Simulation summary

Compound & Symmetry & Theory & Result & lab value \\
\hline
bcc Fe & Im-3m & DFT (r2SCAN) & transverse speed of sound 2.90 km/s; Debye temperature 419 K & transverse speed of sound 3.24 km/s (293 K), Debye temperature 470 K (α, bulk) \\
Mg3Cd & P63/mmc & DFT (r2SCAN) & transverse speed of sound 2.66 km/s & - \\